## magnesium oxide (MgO) in Fm-3m, B–vacancy defect pair (B_Mg–V_Mg), charge 0, spin 1/2, about Cs symmetry, nucleus: Mg with 6 O at 2.00 to 2.23 Å, 2.23 Å from the atom with the most spin
DD-PBE0 on HSE06 geometries results
remark: HSE06, which gave the structure, may spread the hole too far; the isotropic part lacks core polarization
²⁵Mg isotropic hyperfine coupling constant: 5.43 MHz
anisotropic ²⁵Mg hyperfine coupling constant b (A∥ = a + 2b): -0.93 MHz